Calculated properties

With HSE06-D3//r2SCAN+rVV10, we obtain for tris(N,N'-diisopropylformamidinato)indium adsorbed on α-cristobalite SiO2(101) with 4.9 single silanols per nm² (molecular adsorption, coverage 0.61 nm⁻²) (remark: the same calculation in r2SCAN+rVV10 missed its lab check) an adsorption energy E_ads (negative = exothermic) of -1.12 eV. Calculations on SiH3(NMe2) adsorbed on hydroxylated monoclinic HfO2(-111), with 2.3 terminal OH and 2.3 bridging OH per nm² (molecular adsorption, coverage 0.76 nm⁻²) with r2SCAN+rVV10 (remark: not checked against measurements) yield an adsorption energy E_ads (negative = exothermic) of -1.53 eV. Calculations on SiHMe3 adsorbed on Si(100)-(2×1), with one H on each dimer atom (molecular adsorption, coverage 0.85 nm⁻²) with RPBE-D3//r2SCAN+rVV10 (remark: not checked against measurements) yield an adsorption energy E_ads (negative = exothermic) of -0.31 eV. With HSE06-D3//r2SCAN+rVV10, we obtain for AlCl3 adsorbed on hydroxylated α-Al2O3(0001), with 5.1 terminal OH and 5.1 bridging OH per nm² (coverage 0.73 per nm², intact) (remark: not checked against measurements; counts from the monomer, though the vapour can be largely dimers; a bond of the surface opens) an adsorption energy E_ads (negative = exothermic) of -2.78 eV.